When a (11-20) slab of Y2PdAs2 [P6_3mc, #186] (6.4 Å film) is calculated with r²SCAN, the ionization energy is 3.97 eV.